Calculated properties

[PBEsol ΔSCF on HSE06 geometries] SiO2/Si3N4 stack, N atom (bonded to 3 Si at 1.68 to 1.77 Å; bonded to the added Si; 6.5 Å into the amorphous Si3N4 from the other interface) at interstitial Si (charge 0; 6.6 Å into the amorphous Si3N4 from the interface) in a stack (remark: atoms' shifts narrowly missed their lab check; one small model of the interface; includes a wider rearrangement of the stack; a bond of the stack has broken): final-state (screening) contribution to the N 1s binding energy shift relative to the same atom in the defect-free structure = -0.42 eV